We ran DFT-r2SCAN on Sn2C3Si3 in Cm (uniaxial [001] strain of +2.25%) and found that its lattice parameter a is 11.36 Å, its unit-cell parameter b is 3.448 Å, its c is 6.379 Å, its ρ_calc is 4.789 g/cm³, its average distance from each atom to its closest neighbor is 1.917 Å and its distance from carbon to the closest atom in its first coordination shell is 1.537 Å.